compound	case	theory	remark	result
amorphous In-Ga-Zn oxide (In:Ga:Zn = 2:3:1)	O atom (bonded to 1 In, 1 Ga and 2 Zn; 3.24 Å from the defect) at an O vacancy (charge 0; the missing O was bonded to 1 In, 2 Ga and 1 Zn; nearest metals In at 1.6 Å, Ga at 1.7 Å, Ga at 2.3 Å, Zn at 2.8 Å and Ga at 3.4 Å)	r2SCAN	such values missed their lab check; a learned potential made the glass	quadrupole coupling C_Q of ¹⁷O -0.95 MHz; field-gradient asymmetry η 0.57
amorphous In-Ga-Zn oxide (In:Ga:Zn = 2:1:3)	O atom (bonded to 3 In and 1 Ga; 3.24 Å from the defect) at interstitial H (charge +1; as a hydroxyl; nearest metals Zn at 2.6 Å, Ga at 2.8 Å, In at 2.8 Å, In at 2.8 Å and Ga at 2.9 Å)	LAK on r2SCAN geometries	such values missed their lab check; a learned potential made the glass; includes a lasting rearrangement of the glass	quadrupole coupling C_Q of ¹⁷O 2.90 MHz
amorphous Ga-Zn mixed oxide with a molar Ga-to-Zn ratio of 1:2	O atom (bonded to 4 Zn; 3.79 Å from the defect) at an O vacancy (charge 0; the missing O was bonded to 1 Ga and 2 Zn; nearest metals Zn at 1.3 Å, Ga at 1.6 Å, Zn at 2.2 Å, Zn at 3.4 Å and Ga at 3.4 Å)	HSE06 on r2SCAN geometries	such values missed their lab check; a learned potential made the glass	quadrupole coupling C_Q of ¹⁷O 2.43 MHz
amorphous InGaZnO4	O atom (bonded to 3 Ga; 2.55 Å from the defect) at an O vacancy with one H 2.2 Å away (charge -1; as H on metal; the missing O was bonded to 1 In, 1 Ga and 1 Zn; the metals nearest to the vacant site are In at 1.6 Å, Ga at 1.7 Å, Zn at 2.5 Å, Zn at 2.7 Å and Ga at 3.7 Å)	HSE06 on r2SCAN geometries	such values missed their lab check; a learned potential made the glass; metals trap two of the electrons, and in HSE06 such forms are almost never as stable as charge +1	quadrupole coupling C_Q of ¹⁷O 5.90 MHz
amorphous 3:2:1 indium-gallium-zinc oxide	O atom (bonded to 2 In and 1 Ga at 1.93 to 2.16 Å), quenched structure 4, no defects	r2SCAN	such values missed their lab check; a learned potential made the glass; the sign means little, as η is near 1	quadrupole coupling C_Q of ¹⁷O 3.86 MHz; field-gradient asymmetry η 0.96
amorphous 1:3:6 indium-gallium-zinc oxide	O atom (bonded to 3 Ga; 3.57 Å from the defect) at an O vacancy (charge 0; the missing O was bonded to 1 In, 1 Ga and 2 Zn; nearest metals Zn at 1.6 Å, Zn at 1.7 Å, In at 2.2 Å, Ga at 2.4 Å and Zn at 2.8 Å)	LAK on r2SCAN geometries	such values missed their lab check; a learned potential made the glass	quadrupole coupling C_Q of ¹⁷O 4.29 MHz
amorphous In-Zn mixed oxide with a molar In-to-Zn ratio of 1:5	O atom (bonded to 4 Zn; 3.84 Å from the defect) at interstitial H (charge -1; as H on metal; nearest metals In at 1.8 Å, Zn at 2.7 Å, In at 2.8 Å, Zn at 2.9 Å and Zn at 2.9 Å)	LAK on r2SCAN geometries	such values missed their lab check; a learned potential made the glass; usually not the lowest form at this charge; includes a lasting rearrangement of the glass	quadrupole coupling C_Q of ¹⁷O 2.62 MHz
amorphous In-Ga oxide (In:Ga = 2:1)	O atom (bonded to 3 Ga at 1.83 to 1.93 Å), defect-free, quenched sample 3	r2SCAN	such values missed their lab check; a learned potential made the glass	quadrupole coupling C_Q of ¹⁷O 6.92 MHz; field-gradient asymmetry η 0.35